Simulation summary

According to PBEsol+DMFT, NiAgIn4 (P4/mmm, #123) has a largest lasting moment of a d shell in the paramagnet of 0.037 μB, a largest instantaneous moment of a d shell of 0.955 μB and a mass enhancement of the quasiparticles of 1.085.
At the SevenNet-0+D3(BJ) (machine-learned potential) level, SrLa2S2F4 (I4/mmm, #139) shows a volume of 17.9 Å³/atom.
According to GGA-PBEsol, Hf3FeIr2 (P4/mmm, #123) has a density of 16.46 g/cm³, a mean distance to the nearest neighbour of 2.760 Å, a lattice constant a of 3.244 Å, a lattice constant c of 9.355 Å and a mean distance from the Ir site to its 8 nearest neighbours of 2.792 Å.
At the LDA level, Ba2CdSeO6 (Fm-3m, #225) shows a volume of 13.4 Å³/atom.
According to r2SCAN+D3(BJ), C5H5BO4 (P2_1/c, #14) (+2.4% biaxial strain in the (001) plane, other dimensions held) has a mean distance to the nearest neighbour of 1.142 Å, a shortest distance from B to its first shell of neighbours of 1.355 Å and a longest distance from B to its first shell of neighbours of 1.363 Å.
At the r²SCAN level, BaSnBi2 (Cmcm, #63) (+1% biaxial strain in the (100) plane) shows a density of states within about 0.2 eV of the Fermi level of 0.434 states/eV per atom, an energy relative to the unstrained cell of 0.651 meV/atom and a mean in-plane stress, positive in tension of 0.348 GPa.
At the r²SCAN level, Ta2TiSi2C5 (P3m1, #156) (at 20 GPa) shows a density of states within about 0.2 eV of the Fermi level of 0.329 states/eV per atom.
At the r2SCAN+rVV10 level, C2H8FN4O4P (Cc, #9) (-0.5% uniaxial strain along [001]) shows a computed band gap of 5.56 eV.